We ran a mean-field microkinetic model on rev-vdW-DF2 (worse than guessing on published processes) on Rh(Me-amd)(CO)2-based thermal ALD of rhodium on rhodium (111) with Zn(C2H5)2 as the second reactant (doses: 10 Pa for 2 s then 100 Pa for 10 s, with 5 s purges, Me-amd: N,N'-dimethylacetamidinate) (remark: this model missed its lab check; the model has no sink for the precursor's carbon, so any that stays limits growth; no growth of Rh, with solid C favoured; that may be false, as this functional puts deposition too far uphill) and found that its net Rh gain per ALD cycle at a substrate temperature of 100 °C is 0.00 atoms/nm² and its net Rh gain per ALD cycle at a substrate temperature of 200 °C is 0.00 atoms/nm².

When *CH2CH → *CH2C + *H over Ni(111) is calculated with RPBE//rev-vdW-DF2 (remark: not checked against measurements), the reaction energy with each species adsorbed separately is -0.30 eV.

When the reaction [C5H7O2]* + HfI4 → I* + [C5H7O2]HfI3* at a full inhibitor layer of acetylacetone (enol) (bound by Hacac → C5H7O2* + ½ H2; 2.7 per nm²) on clean W(110) (1.48 nm² cell) is calculated with optB88-vdW//r2SCAN+rVV10 (remark: not checked against measurements), the transition-state energy relative to the separated reactants is 0.87 eV, the ΔE‡ (from the adsorbed state) is 1.55 eV and the adsorbed-product state energy with respect to the isolated reactants is -0.30 eV.

When WF6 adsorbed on bare Ta(110) (coverage 0.81 per nm², intact) is calculated with r2SCAN+rVV10 (remark: at best metastable, as a reacted form is lower in r2SCAN+rVV10), the shortest F(adsorbate)-Ta(surface) bond length is 2.08 Å and the largest change in tungsten-fluorine bond length on adsorption is 0.277 Å.